According to HSE06, a S-on-O substitution complexed with a S-on-O substitution in m-hafnium(IV) oxide (charge -1, spin 1/2, on the O site with 3 Hf at a mean 2.08 Å and the O site with 3 Hf at a mean 2.08 Å, about C1 symmetry, nucleus: S with 4 Hf at 2.40 to 3.09 Å and 1 O at 2.72 Å, part of the defect, 2.41 Å from the atom with the most spin) has a ³³S NQCC of -6.49 MHz, an electric field gradient asymmetry parameter of 0.75, an atomic spin population (Voronoi partitioning) of 0.013 electrons, a l = 1 component of the spin population in the atom's PAW sphere of -0.003 electrons and a d contribution to the site's PAW-sphere spin magnetisation of 0.004 electrons.